First-principles data

## amorphous InGaZnO$_4$ (a-InGaZnO$_4$), O atom (bonded to 2 In, 1 Ga and 1 Zn; 2.80 Å from the defect) at an O vacancy holding one H (charge +1; as H on metal; the missing O was bonded to 3 In and 1 Ga; nearest metals Ga at 1.9 Å, In at 2.2 Å, In at 2.4 Å, In at 2.6 Å and Ga at 3.6 Å)
LAK on r²SCAN geometries results
remark: such values missed their lab check; a learned potential made the glass
quadrupole coupling C_Q of ¹⁷O: 4.32 MHz